First-principles data

## Ba3GeS3O2 [Cmm2]
r2SCAN results
remark: doubtful: the cell and its end members may not have kept one structure
Ba₃GeO₅–Ba₃GeS₅ mixing energy (P4̄3m endmembers as reference): 6.242 meV atom⁻¹

## Ba3GeS4O [R3m]
mBEEF results
Ba₃GeO₅–Ba₃GeS₅ mixing energy (P4̄3m endmembers as reference): -4.631 meV atom⁻¹

## Ba₃GeS₂O₃ [R3m]
PBEsol results
remark: doubtful: the cell and its end members may not have kept one structure
Ba₃GeO₅–Ba₃GeS₅ mixing energy (P4̄3m endmembers as reference): 28.59 meV atom⁻¹